Calculated properties

Task: estimate the EV93 result for CaLa₂CrO₆ (space group R3̄).
Answer: magnetic moment 0.20 μB per atom